Calculations on YRbTe2 (P6_3/mmc) (temperature: 300, mass of: Rb, mass: 7.0) with Boltzmann equation in the hybrid HSE06, with Rb's mass set to 7 yield an average lattice thermal conductivity at room temperature from the Boltzmann transport equation (HSE06, mass of one element changed) of 3.13 W/mK, a largest principal value of the HSE06 BTE lattice thermal conductivity tensor at room temperature after mass substitution on one element of 3.81 W/mK, a smallest eigenvalue of κ_lat (HSE06, phonon BTE, T = 300 K, one element's mass altered) of 1.77 W/mK, a ratio of maximum to minimum directional lattice thermal conductivity at room temperature from the Boltzmann transport equation with HSE06 and a modified atomic mass for one element of 2.15, an isotopically pure κ_lat at room temperature (orientational average, phonon BTE, HSE06, mass substitution on one element) of 3.18 W/mK and an average fractional linewidth Γ/ω at room temperature from the HSE06 phonon BTE with a fictitious mass for one atomic species of 2.45 %. With Boltzmann equation in the hybrid HSE06, with Cd's mass set to 24.3, we obtain for ordered Mg0.8Cd0.2Se (R3m) (temperature: 300, mass of: Cd, mass: 24.3) an average lattice thermal conductivity at room temperature from the Boltzmann transport equation (HSE06, mass of one element changed) of 16.63 W/mK, a largest principal value of the HSE06 BTE lattice thermal conductivity tensor at room temperature after mass substitution on one element of 18.03 W/mK, a smallest eigenvalue of κ_lat (HSE06, phonon BTE, T = 300 K, one element's mass altered) of 13.82 W/mK, a ratio of maximum to minimum directional lattice thermal conductivity at room temperature from the Boltzmann transport equation with HSE06 and a modified atomic mass for one element of 1.30, an isotopically pure κ_lat at room temperature (orientational average, phonon BTE, HSE06, mass substitution on one element) of 17.73 W/mK and an average fractional linewidth Γ/ω at room temperature from the HSE06 phonon BTE with a fictitious mass for one atomic species of 0.89 %. Calculations on Ho5CuS4 (I4/m) (temperature: 300, mass of: S, mass: 126.0) with Boltzmann equation in the hybrid HSE06, with S's mass set to 126 (remark: without scattering by electrons; metallic, and in good metals electrons carry most of the heat; the lattice part leaves out scattering by electrons, so may be too high) yield an average lattice thermal conductivity at room temperature from the Boltzmann transport equation (HSE06, mass of one element changed) of 13.44 W/mK, a largest principal value of the HSE06 BTE lattice thermal conductivity tensor at room temperature after mass substitution on one element of 16.03 W/mK, a smallest eigenvalue of κ_lat (HSE06, phonon BTE, T = 300 K, one element's mass altered) of 12.15 W/mK, a ratio of maximum to minimum directional lattice thermal conductivity at room temperature from the Boltzmann transport equation with HSE06 and a modified atomic mass for one element of 1.32, an isotopically pure κ_lat at room temperature (orientational average, phonon BTE, HSE06, mass substitution on one element) of 13.56 W/mK and a κ_L along a at room temperature (HSE06 BTE, one element's mass changed) of 12.15 W/mK. With Boltzmann equation in the hybrid HSE06, with Ca's mass set to 87.6, we obtain for Ca2Hf7O16 (R-3) (temperature: 300, grain: 20, mass of: Ca, mass: 87.6) an average lattice thermal conductivity at room temperature from the Boltzmann transport equation (HSE06, mass of one element changed) of 4.28 W/mK, a largest principal value of the HSE06 BTE lattice thermal conductivity tensor at room temperature after mass substitution on one element of 4.35 W/mK, a smallest eigenvalue of κ_lat (HSE06, phonon BTE, T = 300 K, one element's mass altered) of 4.13 W/mK, a ratio of maximum to minimum directional lattice thermal conductivity at room temperature from the Boltzmann transport equation with HSE06 and a modified atomic mass for one element of 1.05, an isotopically pure κ_lat at room temperature (orientational average, phonon BTE, HSE06, mass substitution on one element) of 4.29 W/mK and an average fractional linewidth Γ/ω at room temperature from the HSE06 phonon BTE with a fictitious mass for one atomic species of 2.98 %. Calculations on AlGeO3 (P-31m) (temperature: 300, mass of: Ge, mass: 209.0) with Boltzmann equation in the hybrid HSE06, with Ge's mass set to 209 yield an average lattice thermal conductivity at room temperature from the Boltzmann transport equation (HSE06, mass of one element changed) of 34.11 W/mK, a largest principal value of the HSE06 BTE lattice thermal conductivity tensor at room temperature after mass substitution on one element of 38.13 W/mK, a smallest eigenvalue of κ_lat (HSE06, phonon BTE, T = 300 K, one element's mass altered) of 26.08 W/mK, a ratio of maximum to minimum directional lattice thermal conductivity at room temperature from the Boltzmann transport equation with HSE06 and a modified atomic mass for one element of 1.46, an isotopically pure κ_lat at room temperature (orientational average, phonon BTE, HSE06, mass substitution on one element) of 36.97 W/mK and an average fractional linewidth Γ/ω at room temperature from the HSE06 phonon BTE with a fictitious mass for one atomic species of 0.70 %. With Boltzmann equation in the hybrid HSE06, with Ru's mass set to 31, we obtain for triclinic RuP4 (temperature: 300, mass of: Ru, mass: 31.0) an average lattice thermal conductivity at room temperature from the Boltzmann transport equation (HSE06, mass of one element changed) of 45.94 W/mK, a largest principal value of the HSE06 BTE lattice thermal conductivity tensor at room temperature after mass substitution on one element of 48.82 W/mK, a smallest eigenvalue of κ_lat (HSE06, phonon BTE, T = 300 K, one element's mass altered) of 43.26 W/mK, a ratio of maximum to minimum directional lattice thermal conductivity at room temperature from the Boltzmann transport equation with HSE06 and a modified atomic mass for one element of 1.13, an isotopically pure κ_lat at room temperature (orientational average, phonon BTE, HSE06, mass substitution on one element) of 46.36 W/mK and an average fractional linewidth Γ/ω at room temperature from the HSE06 phonon BTE with a fictitious mass for one atomic species of 0.22 %. Calculations on pyrochlore Y2Ge2O7 (temperature: 300, grain: 20, mass of: O, mass: 69.5) with Boltzmann equation in the hybrid HSE06, with O's mass set to 69.5 yield an average lattice thermal conductivity at room temperature from the Boltzmann transport equation (HSE06, mass of one element changed) of 5.34 W/mK, a largest principal value of the HSE06 BTE lattice thermal conductivity tensor at room temperature after mass substitution on one element of 5.34 W/mK, a smallest eigenvalue of κ_lat (HSE06, phonon BTE, T = 300 K, one element's mass altered) of 5.34 W/mK, a ratio of maximum to minimum directional lattice thermal conductivity at room temperature from the Boltzmann transport equation with HSE06 and a modified atomic mass for one element of 1.00, an isotopically pure κ_lat at room temperature (orientational average, phonon BTE, HSE06, mass substitution on one element) of 5.39 W/mK and an average fractional linewidth Γ/ω at room temperature from the HSE06 phonon BTE with a fictitious mass for one atomic species of 1.85 %. Calculations on Zn2SnGeN4 (Pmn21) (temperature: 300, mass of: Ge, mass: 28.1) with Boltzmann equation in the hybrid HSE06, with Ge's mass set to 28.1 yield an average lattice thermal conductivity at room temperature from the Boltzmann transport equation (HSE06, mass of one element changed) of 45.74 W/mK, a largest principal value of the HSE06 BTE lattice thermal conductivity tensor at room temperature after mass substitution on one element of 48.30 W/mK, a smallest eigenvalue of κ_lat (HSE06, phonon BTE, T = 300 K, one element's mass altered) of 41.84 W/mK, a ratio of maximum to minimum directional lattice thermal conductivity at room temperature from the Boltzmann transport equation with HSE06 and a modified atomic mass for one element of 1.15, an isotopically pure κ_lat at room temperature (orientational average, phonon BTE, HSE06, mass substitution on one element) of 49.60 W/mK and an average fractional linewidth Γ/ω at room temperature from the HSE06 phonon BTE with a fictitious mass for one atomic species of 0.63 %. Calculations on ZrNa2Te3 (C2/m) (temperature: 300, mass of: Zr, mass: 12.0) with Boltzmann equation in the hybrid HSE06, with Zr's mass set to 12 yield an average lattice thermal conductivity at room temperature from the Boltzmann transport equation (HSE06, mass of one element changed) of 0.94 W/mK, a largest principal value of the HSE06 BTE lattice thermal conductivity tensor at room temperature after mass substitution on one element of 1.14 W/mK, a smallest eigenvalue of κ_lat (HSE06, phonon BTE, T = 300 K, one element's mass altered) of 0.65 W/mK, a ratio of maximum to minimum directional lattice thermal conductivity at room temperature from the Boltzmann transport equation with HSE06 and a modified atomic mass for one element of 1.75, an isotopically pure κ_lat at room temperature (orientational average, phonon BTE, HSE06, mass substitution on one element) of 0.94 W/mK and an average fractional linewidth Γ/ω at room temperature from the HSE06 phonon BTE with a fictitious mass for one atomic species of 7.30 %. Calculations on Sc3GaO6 (R-3) (temperature: 300, mass of: Ga, mass: 52.0) with Boltzmann equation in the hybrid HSE06, with Ga's mass set to 52 yield an average lattice thermal conductivity at room temperature from the Boltzmann transport equation (HSE06, mass of one element changed) of 13.35 W/mK, a largest principal value of the HSE06 BTE lattice thermal conductivity tensor at room temperature after mass substitution on one element of 13.69 W/mK, a smallest eigenvalue of κ_lat (HSE06, phonon BTE, T = 300 K, one element's mass altered) of 12.66 W/mK, a ratio of maximum to minimum directional lattice thermal conductivity at room temperature from the Boltzmann transport equation with HSE06 and a modified atomic mass for one element of 1.08, an isotopically pure κ_lat at room temperature (orientational average, phonon BTE, HSE06, mass substitution on one element) of 13.37 W/mK and an average fractional linewidth Γ/ω at room temperature from the HSE06 phonon BTE with a fictitious mass for one atomic species of 1.53 %. With Boltzmann equation in the hybrid HSE06, with Tl's mass set to 39, we obtain for YTlTe4 (P4/nbm) (temperature: 300, mass of: Tl, mass: 39.0) an average lattice thermal conductivity at room temperature from the Boltzmann transport equation (HSE06, mass of one element changed) of 0.97 W/mK, a largest principal value of the HSE06 BTE lattice thermal conductivity tensor at room temperature after mass substitution on one element of 1.29 W/mK, a smallest eigenvalue of κ_lat (HSE06, phonon BTE, T = 300 K, one element's mass altered) of 0.31 W/mK, a ratio of maximum to minimum directional lattice thermal conductivity at room temperature from the Boltzmann transport equation with HSE06 and a modified atomic mass for one element of 4.13, an isotopically pure κ_lat at room temperature (orientational average, phonon BTE, HSE06, mass substitution on one element) of 0.97 W/mK and an average fractional linewidth Γ/ω at room temperature from the HSE06 phonon BTE with a fictitious mass for one atomic species of 3.69 %. Calculations on ZnBeSe2 (I-42d) (temperature: 300, mass of: Be, mass: 65.4) with Boltzmann equation in the hybrid HSE06, with Be's mass set to 65.4 yield an average lattice thermal conductivity at room temperature from the Boltzmann transport equation (HSE06, mass of one element changed) of 18.33 W/mK, a largest principal value of the HSE06 BTE lattice thermal conductivity tensor at room temperature after mass substitution on one element of 18.61 W/mK, a smallest eigenvalue of κ_lat (HSE06, phonon BTE, T = 300 K, one element's mass altered) of 17.78 W/mK, a ratio of maximum to minimum directional lattice thermal conductivity at room temperature from the Boltzmann transport equation with HSE06 and a modified atomic mass for one element of 1.05, an isotopically pure κ_lat at room temperature (orientational average, phonon BTE, HSE06, mass substitution on one element) of 19.25 W/mK and an average fractional linewidth Γ/ω at room temperature from the HSE06 phonon BTE with a fictitious mass for one atomic species of 0.57 %. Calculations on Al2Ga4O9 (C2/m) (temperature: 300, mass of: Al, mass: 69.7) with Boltzmann equation in the hybrid HSE06, with Al's mass set to 69.7 yield an average lattice thermal conductivity at room temperature from the Boltzmann transport equation (HSE06, mass of one element changed) of 16.82 W/mK, a largest principal value of the HSE06 BTE lattice thermal conductivity tensor at room temperature after mass substitution on one element of 20.02 W/mK, a smallest eigenvalue of κ_lat (HSE06, phonon BTE, T = 300 K, one element's mass altered) of 13.92 W/mK, a ratio of maximum to minimum directional lattice thermal conductivity at room temperature from the Boltzmann transport equation with HSE06 and a modified atomic mass for one element of 1.44, an isotopically pure κ_lat at room temperature (orientational average, phonon BTE, HSE06, mass substitution on one element) of 16.92 W/mK and an average fractional linewidth Γ/ω at room temperature from the HSE06 phonon BTE with a fictitious mass for one atomic species of 1.26 %. With Boltzmann equation in the hybrid HSE06, with Te's mass set to 32.1, we obtain for Mg6Te5Se (C2/m) (temperature: 300, mass of: Te, mass: 32.1) an average lattice thermal conductivity at room temperature from the Boltzmann transport equation (HSE06, mass of one element changed) of 2.13 W/mK, a largest principal value of the HSE06 BTE lattice thermal conductivity tensor at room temperature after mass substitution on one element of 2.32 W/mK, a smallest eigenvalue of κ_lat (HSE06, phonon BTE, T = 300 K, one element's mass altered) of 1.98 W/mK, a ratio of maximum to minimum directional lattice thermal conductivity at room temperature from the Boltzmann transport equation with HSE06 and a modified atomic mass for one element of 1.17, an isotopically pure κ_lat at room temperature (orientational average, phonon BTE, HSE06, mass substitution on one element) of 2.14 W/mK and an average fractional linewidth Γ/ω at room temperature from the HSE06 phonon BTE with a fictitious mass for one atomic species of 6.92 %. Calculations on BeCdS2 (I-42d) (temperature: 300, mass of: Cd, mass: 200.6) with Boltzmann equation in the hybrid HSE06, with Cd's mass set to 200.6 yield an average lattice thermal conductivity at room temperature from the Boltzmann transport equation (HSE06, mass of one element changed) of 7.85 W/mK, a largest principal value of the HSE06 BTE lattice thermal conductivity tensor at room temperature after mass substitution on one element of 8.66 W/mK, a smallest eigenvalue of κ_lat (HSE06, phonon BTE, T = 300 K, one element's mass altered) of 6.23 W/mK, a ratio of maximum to minimum directional lattice thermal conductivity at room temperature from the Boltzmann transport equation with HSE06 and a modified atomic mass for one element of 1.39, an isotopically pure κ_lat at room temperature (orientational average, phonon BTE, HSE06, mass substitution on one element) of 8.14 W/mK and an average fractional linewidth Γ/ω at room temperature from the HSE06 phonon BTE with a fictitious mass for one atomic species of 1.34 %. Calculations on FeCaOSe (Pnma) (temperature: 300, mass of: Se, mass: 16.0) with Boltzmann equation in the hybrid HSE06, with Se's mass set to 16 (remark: without scattering by spins) yield an average lattice thermal conductivity at room temperature from the Boltzmann transport equation (HSE06, mass of one element changed) of 6.20 W/mK, a largest principal value of the HSE06 BTE lattice thermal conductivity tensor at room temperature after mass substitution on one element of 7.17 W/mK, a smallest eigenvalue of κ_lat (HSE06, phonon BTE, T = 300 K, one element's mass altered) of 4.90 W/mK, a ratio of maximum to minimum directional lattice thermal conductivity at room temperature from the Boltzmann transport equation with HSE06 and a modified atomic mass for one element of 1.46, an isotopically pure κ_lat at room temperature (orientational average, phonon BTE, HSE06, mass substitution on one element) of 6.24 W/mK and a κ_L along a at room temperature (HSE06 BTE, one element's mass changed) of 6.52 W/mK.